First-principles data

Calculations on Si1 Ti1 Zr1 (space group Pnma) with r²SCAN (remark: the magnetic order is undecided) yield a maximum local moment m_max of 0.68 μB, a μ_0M_s of 0.22 T, an absolute DOS spin polarization at EF of 4 % and an energetic preference for ferromagnetism over the lowest-lying alternative ordering of 1 meV per magnetic atom.
Calculations on Ba3 Ni3 O12 Re1 (space group Cm) with r2SCAN+U yield a maximum local moment m_max of 1.07 μB and a μ_0M_s of 0.00 T.
With r2SCAN+rVV10, we obtain for PbCr2S4 (space group P2/m) a maximum local moment m_max of 2.79 μB, a μ_0M_s of 0.48 T and an energetic preference for ferromagnetism over the lowest-lying alternative ordering of 6.2 meV per magnetic atom.
Calculations on Si1 U1 (space group Pnma) with r²SCAN yield a maximum local moment m_max of 2.56 μB, a μ_0M_s of 0.90 T, an absolute DOS spin polarization at EF of 45 % and an energetic preference for ferromagnetism over the lowest-lying alternative ordering of 13 meV per magnetic atom.
With r2SCAN+U+rVV10, we obtain for I4 Mn1 Nb1 (space group P2/m) a maximum local moment m_max of 4.60 μB, a μ_0M_s of 0.00 T and an energetic preference for ferromagnetism over the lowest-lying alternative ordering of -48 meV per magnetic atom.
With r2SCAN+U, we obtain for Cs3 Fe1 O5 W1 (space group Cmc2₁) a maximum local moment m_max of 2.56 μB, a μ_0M_s of 0.00 T and an energetic preference for ferromagnetism over the lowest-lying alternative ordering of -102 meV per magnetic atom.
With PBE0, we obtain for RbMn2TcN4 (space group I-42m) a maximum local moment m_max of 4.09 μB, a μ_0M_s of 0.00 T and an energetic preference for ferromagnetism over the lowest-lying alternative ordering of -74 meV per magnetic atom.
Calculations on InCr5S8 (space group Cm) with r²SCAN yield a maximum local moment m_max of 2.72 μB, a μ_0M_s of 0.00 T and an energetic preference for ferromagnetism over the lowest-lying alternative ordering of -15 meV per magnetic atom.
With GGA-PBE, we obtain for Ru2 Si1 V1 (space group Fm-3m) a maximum local moment m_max of 0.82 μB, a μ_0M_s of 0.00 T, an absolute DOS spin polarization at EF of 0.0 % and an energetic preference for ferromagnetism over the lowest-lying alternative ordering of -10 meV per magnetic atom.
Calculations on Fe2 H5 Y1 (space group P4/nmm) with r²SCAN yield a maximum local moment m_max of 2.72 μB, a μ_0M_s of 0.72 T, an absolute DOS spin polarization at EF of 44 % and an energetic preference for ferromagnetism over the lowest-lying alternative ordering of 8 meV per magnetic atom.
Calculations on Li5RhO4 (space group C2/m) with r²SCAN yield a maximum local moment m_max of 1.13 μB, a μ_0M_s of 0.00 T and an energetic preference for ferromagnetism over the lowest-lying alternative ordering of -6 meV per magnetic atom.
With r²SCAN, we obtain for Sr5CuF12 (space group Amm2) a maximum local moment m_max of 0.74 μB, a μ_0M_s of 0.00 T and an energetic preference for ferromagnetism over the lowest-lying alternative ordering of -6 meV per magnetic atom.
With HSE, we obtain for Ag5 Cl7 (space group P-1) a maximum local moment m_max of 0.37 μB and a μ_0M_s of 0.08 T.
Calculations on C1 Ge1 Mn2 Th1 (space group Cmcm) with r²SCAN yield a maximum local moment m_max of 2.88 μB, a μ_0M_s of 0.00 T, an absolute DOS spin polarization at EF of 0.0 % and an energetic preference for ferromagnetism over the lowest-lying alternative ordering of -235 meV per magnetic atom.
With r2SCAN+U, we obtain for Ni1 O6 P2 (space group C2/c) a maximum local moment m_max of 1.74 μB, a μ_0M_s of 0.00 T and an energetic preference for ferromagnetism over the lowest-lying alternative ordering of -2 meV per magnetic atom.
Calculations on K2 Ni2 O9 Te3 (space group R3m) with r2SCAN+U yield a maximum local moment m_max of 1.71 μB, a μ_0M_s of 0.00 T and an energetic preference for ferromagnetism over the lowest-lying alternative ordering of -4 meV per magnetic atom.